First-principles data

* Mo2NbCN2 (I4mm): PBEsol formation energy -0.45 eV atom⁻¹
* calcium carbodiimide (CaCN2) (R-3m): PBEsol calculated energy band gap 3.53 eV